Simulation summary

## Ni2AgAl3 intermetallic (space group P3m1), Co_{Ni} center (6-fold site), substituted fraction x = 1/8
PET-OMat-S (machine-learned potential) results
substitution energy: 0.29 eV

## Cu2SiO3 (space group Cmc2_1), Ga_{Si} center, substituted fraction x = 1/6
LDA results
remark: doubtful: it includes the strain energy of another functional's geometry
substitution energy: 3.52 eV

## m-LaNbO4, Se_{O} center (site 2 of 2), substituted fraction x = 1/16
LDA results
remark: doubtful: it includes the strain energy of another functional's geometry
substitution energy: 4.93 eV

## YScN2 (yttrium scandium nitride) (space group C2), P_{N} center (site 1 of 3), substituted fraction x = 1/24
SCAN+rVV10 results
remark: doubtful: it includes the strain energy of another functional's geometry
substitution energy: 2.80 eV

## AgNiTe2 (silver nickel telluride) (space group R-3m), Pb_{Ag} center, substituted fraction x = 1/7
LDA results
remark: doubtful: it includes the strain energy of another functional's geometry
substitution energy: 0.14 eV

## Pt2Si (platinum silicide) (space group I4/mmm), Mg_{Si} center, substituted fraction x = 1/8
mBEEF results
remark: doubtful: it includes the strain energy of another functional's geometry
substitution energy: 0.55 eV

## Ba11Sr3 intermetallic (space group C2/m), La_{Sr} center (12-fold site), substituted fraction x = 1/6
BEEF-vdW results
remark: doubtful: it includes the strain energy of another functional's geometry
substitution energy: 0.57 eV

## AgCu2GaS4 (space group I-42m), Sn substituting for Ga, 1 in 4
SOGGA11 results
remark: doubtful: it includes the strain energy of another functional's geometry
substitution energy: 0.16 eV

## InGa2B2P5 (space group R3m), Ge substituting for P (site 5 of 5), 1 in 15
PBEsol results
substitution energy: 1.25 eV

## RhPd3 intermetallic (space group I4/mmm), Pt_{Pd} center (site 1 of 2), substituted fraction x = 1/24
PBEsol results
substitution energy: -0.19 eV

## Sr9In3O2 (space group P-3m1), Ba substituting for Sr (12-fold site), 1 in 18
PBEsol results
substitution energy: 0.09 eV

## Nb5Se4 (niobium selenide) (space group I4/m), Lu_{Nb} center (12-fold site), substituted fraction x = 1/15
r²SCAN+SOC results
remark: doubtful: it includes the strain energy of another functional's geometry
substitution energy: 0.20 eV